According to DFT-r2SCAN, HfMgNY2 (P4/mmm, no. 123) has an EFG Vzz (Y) of -9.63 ×10²¹ V/m², an electric field gradient asymmetry η at the yttrium nucleus of 0.34, an EFG Vzz (Mg) of 0.12 ×10²¹ V/m², an electric field gradient asymmetry η at the magnesium nucleus of 0.00, an unsigned quadrupole coupling constant (QCC) of Mg of 0.598 MHz and a highest ν_NQR(Mg) of 0.179 MHz. At the DFT-r2SCAN level, Ag2SnZr (P4/mmm, no. 123) shows an EFG Vzz (Ag) of 4.09 ×10²¹ V/m², an electric field gradient asymmetry η at the silver nucleus of 0.03, an EFG Vzz (Zr) of 3.35 ×10²¹ V/m², an electric field gradient asymmetry η at the zirconium nucleus of 0.00, an unsigned quadrupole coupling constant (QCC) of Zr of 14.3 MHz and a highest ν_NQR(Zr) of 4.28 MHz. According to r2SCAN+rVV10, AgCeCl6Tl (P-31c, no. 163) has an EFG Vzz (Tl) of -1.70 ×10²¹ V/m², an electric field gradient asymmetry η at the thallium nucleus of 0.00, an EFG Vzz (Ag) of 0.77 ×10²¹ V/m², an electric field gradient asymmetry η at the silver nucleus of 0.00, an EFG Vzz (Cl) of -4.59 ×10²¹ V/m² and an electric field gradient asymmetry η at the chlorine nucleus of 0.44. At the DFT-r2SCAN level, GaIrLa (P-62m, no. 189) shows an EFG Vzz (La) of 9.85 ×10²¹ V/m², an electric field gradient asymmetry η at the lanthanum nucleus of 0.77, an unsigned quadrupole coupling constant (QCC) of La of 49.1 MHz, a highest ν_NQR(La) of 9.85 MHz, an EFG Vzz (Ga) of -5.71 ×10²¹ V/m² and an electric field gradient asymmetry η at the gallium nucleus of 0.86. According to DFT-r2SCAN, Al4Ga5 (I4/mmm, no. 139) has an EFG Vzz (Al) of 0.17 ×10²¹ V/m², an electric field gradient asymmetry η at the aluminum nucleus of 0.75, an unsigned quadrupole coupling constant (QCC) of Al of 0.598 MHz and a highest ν_NQR(Al) of 0.165 MHz. According to r2SCAN+rVV10, C10H12N2OS2 (P-1, no. 2) has an EFG Vzz (O) of 17.1 ×10²¹ V/m², an electric field gradient asymmetry η at the oxygen nucleus of 0.67, an unsigned quadrupole coupling constant (QCC) of O of 10.6 MHz and a highest ν_NQR(O) of 2.95 MHz. At the r2SCAN+rVV10 level, H2ILiS (Pmma, no. 51) shows an EFG Vzz (I) of -5.23 ×10²¹ V/m², an electric field gradient asymmetry η at the iodine nucleus of 0.19, an unsigned quadrupole coupling constant (QCC) of I of 87.1 MHz and a highest ν_NQR(I) of 25.9 MHz. At the DFT-r2SCAN level, F6NaSiTl (P312, no. 149) shows an EFG Vzz (Si) of 0.092 ×10²¹ V/m², an electric field gradient asymmetry η at the silicon nucleus of 0.00, an EFG Vzz (F) of 11.8 ×10²¹ V/m² and an electric field gradient asymmetry η at the fluorine nucleus of 0.12. According to DFT-r2SCAN, Sc5Pd4Ga (P4/mmm) has an EFG Vzz (Ga) of -2.74 ×10²¹ V/m², an electric field gradient asymmetry η at the gallium nucleus of 0.00, an unsigned quadrupole coupling constant (QCC) of Ga of 11.3 MHz and a highest ν_NQR(Ga) of 5.67 MHz. According to r2SCAN+rVV10, CuSbTe2 (Pnma, no. 62) has an EFG Vzz (Cu) of -0.35 ×10²¹ V/m², an electric field gradient asymmetry η at the copper nucleus of 0.65, an unsigned quadrupole coupling constant (QCC) of Cu of 1.85 MHz, a highest ν_NQR(Cu) of 0.990 MHz, an EFG Vzz (Sb) of -16.2 ×10²¹ V/m² and an electric field gradient asymmetry η at the antimony nucleus of 0.15. According to DFT-r2SCAN, LaCu2GaAl (I-4m2) has an EFG Vzz (La) of 6.85 ×10²¹ V/m², an electric field gradient asymmetry η at the lanthanum nucleus of 0.00, an unsigned quadrupole coupling constant (QCC) of La of 34.1 MHz, a highest ν_NQR(La) of 7.31 MHz, an EFG Vzz (Cu) of -1.19 ×10²¹ V/m² and an electric field gradient asymmetry η at the copper nucleus of 0.80. At the DFT-r2SCAN level, La8Mg2Zn (C2/m, no. 12) shows an EFG Vzz (Mg) of 0.15 ×10²¹ V/m², an electric field gradient asymmetry η at the magnesium nucleus of 0.82, an unsigned quadrupole coupling constant (QCC) of Mg of 0.713 MHz, a highest ν_NQR(Mg) of 0.194 MHz, an EFG Vzz (Zn) of 0.88 ×10²¹ V/m² and an electric field gradient asymmetry η at the zinc nucleus of 0.49. According to DFT-r2SCAN, Y3Rh2Ga9 (Immm) has an EFG Vzz (Rh) of -1.77 ×10²¹ V/m² and an electric field gradient asymmetry η at the rhodium nucleus of 0.46. At the DFT-r2SCAN level, InIrPtSc (I-4m2, no. 119) shows an EFG Vzz (Sc) of -1.13 ×10²¹ V/m², an electric field gradient asymmetry η at the scandium nucleus of 0.00, an unsigned quadrupole coupling constant (QCC) of Sc of 6.00 MHz, a highest ν_NQR(Sc) of 1.29 MHz, an EFG Vzz (In) of -0.52 ×10²¹ V/m² and an electric field gradient asymmetry η at the indium nucleus of 0.00. According to DFT-r2SCAN, TiPtAl (P-62c) has an EFG Vzz (Ti) of 2.66 ×10²¹ V/m², an electric field gradient asymmetry η at the titanium nucleus of 0.78, an unsigned quadrupole coupling constant (QCC) of Ti of 15.9 MHz, a highest ν_NQR(Ti) of 3.19 MHz, an EFG Vzz (Al) of 1.44 ×10²¹ V/m² and an electric field gradient asymmetry η at the aluminum nucleus of 0.03. At the DFT-r2SCAN level, AsCa2F13H4 (P4322, no. 95) shows an EFG Vzz (Ca) of 2.53 ×10²¹ V/m², an electric field gradient asymmetry η at the calcium nucleus of 0.48, an unsigned quadrupole coupling constant (QCC) of Ca of 2.49 MHz, a highest ν_NQR(Ca) of 0.521 MHz, an EFG Vzz (As) of -1.45 ×10²¹ V/m² and an electric field gradient asymmetry η at the arsenic nucleus of 0.73. According to DFT-r2SCAN, CuSiP2 (I-42d) has an EFG Vzz (Cu) of 0.33 ×10²¹ V/m², an electric field gradient asymmetry η at the copper nucleus of 0.00, an unsigned quadrupole coupling constant (QCC) of Cu of 1.77 MHz, a highest ν_NQR(Cu) of 0.886 MHz, an EFG Vzz (Si) of 0.07 ×10²¹ V/m² and an electric field gradient asymmetry η at the silicon nucleus of 0.00. At the DFT-r2SCAN level, GeIr6Zn5 (Cmmm, no. 65) shows an EFG Vzz (Ge) of -1.07 ×10²¹ V/m², an electric field gradient asymmetry η at the germanium nucleus of 0.74, an unsigned quadrupole coupling constant (QCC) of Ge of 5.07 MHz and a highest ν_NQR(Ge) of 0.807 MHz. At the DFT-r2SCAN level, CCrGaTi (P-6m2, no. 187) shows an EFG Vzz (Ti) of 2.30 ×10²¹ V/m², an electric field gradient asymmetry η at the titanium nucleus of 0.00, an unsigned quadrupole coupling constant (QCC) of Ti of 13.7 MHz, a highest ν_NQR(Ti) of 2.95 MHz, an EFG Vzz (Cr) of 0.99 ×10²¹ V/m² and an electric field gradient asymmetry η at the chromium nucleus of 0.00. According to DFT-r2SCAN, CaPdZnSn2 (I-4m2) has an EFG Vzz (Ca) of 0.39 ×10²¹ V/m², an electric field gradient asymmetry η at the calcium nucleus of 0.00, an unsigned quadrupole coupling constant (QCC) of Ca of 0.385 MHz, a highest ν_NQR(Ca) of 0.082 MHz, an EFG Vzz (Zn) of -0.74 ×10²¹ V/m² and an electric field gradient asymmetry η at the zinc nucleus of 0.00. According to DFT-r2SCAN, BaC8N8Pt2Rb2 (P4/mmm, no. 123) has an EFG Vzz (Rb) of -2.07 ×10²¹ V/m², an electric field gradient asymmetry η at the rubidium nucleus of 0.01, an unsigned quadrupole coupling constant (QCC) of Rb of 6.67 MHz, a highest ν_NQR(Rb) of 3.33 MHz, an EFG Vzz (Ba) of -3.55 ×10²¹ V/m² and an electric field gradient asymmetry η at the barium nucleus of 0.00. According to DFT-r2SCAN, ScAgGa2 (Cmcm) has an EFG Vzz (Sc) of 1.01 ×10²¹ V/m², an electric field gradient asymmetry η at the scandium nucleus of 0.14, an unsigned quadrupole coupling constant (QCC) of Sc of 5.40 MHz, a highest ν_NQR(Sc) of 1.15 MHz, an EFG Vzz (Ag) of 2.36 ×10²¹ V/m² and an electric field gradient asymmetry η at the silver nucleus of 0.94. According to DFT-r2SCAN, BaYCuSeS2 (Cmcm) has an EFG Vzz (Cu) of -1.93 ×10²¹ V/m², an electric field gradient asymmetry η at the copper nucleus of 0.96, an unsigned quadrupole coupling constant (QCC) of Cu of 10.3 MHz, a highest ν_NQR(Cu) of 5.87 MHz, an EFG Vzz (Se) of -7.72 ×10²¹ V/m² and an electric field gradient asymmetry η at the selenium nucleus of 0.66. At the DFT-r2SCAN level, Al4Ga2NiY (P4/mmm, no. 123) shows an EFG Vzz (Ga) of -0.26 ×10²¹ V/m², an electric field gradient asymmetry η at the gallium nucleus of 0.00, an unsigned quadrupole coupling constant (QCC) of Ga of 1.08 MHz, a highest ν_NQR(Ga) of 0.540 MHz, an EFG Vzz (Al) of 2.08 ×10²¹ V/m² and an electric field gradient asymmetry η at the aluminum nucleus of 0.59.